BaNi4O8 (space group R-3m), Co substituting for Ni (site 1 of 2), 25% Co / DFT-HSE06 / net spin moment of the cell: 1 μB / largest spin moment on one atom: 0.808 μB
tetragonal Rb₂OsCl₄Br₂ (space group #139), (101) surface, 11.6 Å thin film / DFT-HSE06 / calculated band gap: 1.33 eV
delta-Pd₂Al₃, iridium substituting for aluminum (Ir_Al) (6-fold site), on 1 of 18 sublattice sites / SevenNet-l3i5 (machine-learned potential) (remark: doubtful) / substitution energy: 1.56 eV
rhombohedral Co₃Al₃Si (space group #166), bismuth substituting for silicon (Bi_Si), on 1 of 4 sublattice sites / HSEsol (remark: doubtful) / net spin moment of the cell: 7.311 μB